At the HSE06 on r2SCAN geometries level, a Zn atom (neighbours O at 1.92, 1.94 and 1.95 Å; nearest metal Ga at 2.89 Å; 1.7 Å from the defect) at an O vacancy (charge +1; the missing O was bonded to 2 Ga and 1 Zn; nearest metals Ga at 1.6 Å, Zn at 1.7 Å, Ga at 2.1 Å, Zn at 3.6 Å and Zn at 3.6 Å) in amorphous InGaZnO4 quenched at 3 K/ps (remark: a learned potential made the glass; this form is never the stable one in HSE06) shows a N_s↑ − N_s↓ in the atom's PAW sphere of 0.031 electrons, a p spin population ρ_p inside the atom's PAW sphere of 0.041 electrons and a spin-up minus spin-down d occupation in the atom's PAW sphere of 0.010 electrons.